DFT results

V-Rh-Zn compound VRh2Zn (space group I4/mmm, tetragonal); r²SCAN; formation energy from the elements: -0.5 eV per atom
KMn3AsS2 (space group Immm, orthorhombic); r²SCAN; formation energy from the elements: -1.0 eV per atom
Rb9I7 (space group Immm); r2SCAN+rVV10; formation energy from the elements: -1.4 eV per atom
calcium vanadium oxide Ca2VO4 (space group Cmce, orthorhombic); r2SCAN+U; formation energy from the elements: -3.0 eV per atom